{"compound": "alpha-quartz SiO2", "space_group": "P3_221, no. 154", "system": "nearest-neighbor B_Si–N_O pair, charge +1, spin 1/2, about C1 symmetry, nucleus: Si with 3 O at 1.59 to 1.60 Å and 1 N at 1.89 Å, 1.89 Å from the atom with the most spin", "method": "HSE06", "remark": "the isotropic part lacks core polarization", "²⁹Si isotropic hyperfine coupling constant [MHz]": 25.6, "anisotropic HF interaction constant b for ²⁹Si (defined by A∥ = a + 2b) [MHz]": 0.68}
{"compound": "Si", "system": "nearest-neighbor Ga_Si–Zn_Si pair, charge 0, spin 1/2, about Cs symmetry, nucleus: Si with 1 Zn at 2.32 Å and 3 Si at 2.33 to 2.36 Å, 4.06 Å from the atom with the most spin", "method": "PBEsol on HSE06 geometries", "remark": "probably depends on the cell's size; rough, as it's sensitive to the k-mesh; the isotropic part lacks core polarization", "²⁹Si isotropic hyperfine coupling constant [MHz]": 5.92, "anisotropic HF interaction constant b for ²⁹Si (defined by A∥ = a + 2b) [MHz]": -1.26}
{"compound": "β-Si3N4", "space_group": "P6_3/m, no. 176", "system": "point defect C_i, charge -1, spin 1/2, about Cs symmetry, nucleus: Si with 5 N at 1.76 to 1.94 Å, 1.9 Å from the atom with the most spin", "method": "HSE06", "remark": "the isotropic part lacks core polarization", "²⁹Si isotropic hyperfine coupling constant [MHz]": 23.4, "anisotropic HF interaction constant b for ²⁹Si (defined by A∥ = a + 2b) [MHz]": 0.28}
{"compound": "4H-SiC", "space_group": "P63mc", "system": "Al on Si's site, 4H polytype, charge 0, spin 1/2, on the hexagonal site of Si, about C1 symmetry, nucleus: Si with 4 C at 1.86 to 1.90 Å, 1.86 Å from the atom with the most spin", "method": "PBEsol on HSE06 geometries", "remark": "the cell is far too small for this state; sensitive to the k-mesh; rough, as it's sensitive to the k-mesh; the isotropic part lacks core polarization", "²⁹Si isotropic hyperfine coupling constant [MHz]": 5.83, "anisotropic HF interaction constant b for ²⁹Si (defined by A∥ = a + 2b) [MHz]": -1.00}
{"compound": "zinc-blende SiGe", "system": "nearest-neighbor H_i–O_i pair, an ordered alloy, charge 0, spin 1/2, about Cs symmetry, nucleus: Si with 4 Ge at 2.38 to 2.40 Å, 2.38 Å from the atom with the most spin", "method": "DD-PBE0 on HSE06 geometries", "remark": "this charge is never the stable one; the isotropic part lacks core polarization", "²⁹Si isotropic hyperfine coupling constant [MHz]": -25.7, "anisotropic HF interaction constant b for ²⁹Si (defined by A∥ = a + 2b) [MHz]": -4.18}
{"compound": "sinoite (Si2N2O)", "system": "point defect Va_O, charge +1, spin 1/2, about Cs symmetry, nucleus: Si with 1 O at 1.62 Å and 3 N at 1.71 to 1.75 Å, 3.0 Å from the atom with the most spin, mean of 2 alike", "method": "DD-PBE0 on HSE06 geometries", "remark": "this charge is never the stable one; the isotropic part lacks core polarization", "²⁹Si isotropic hyperfine coupling constant [MHz]": -7.84, "anisotropic HF interaction constant b for ²⁹Si (defined by A∥ = a + 2b) [MHz]": -0.93}